Computed values

| formula | symmetry | case | method | density of states within about 0.4 eV of the Fermi level [states/eV per atom] |
|---|---|---|---|---|
| TaNbMoP3 | Amm2, orthorhombic | neutral P-site vacancy (next to 2 Nb and 4 Ta), cell size N_atoms = 30 | HSE06 | 0.304 |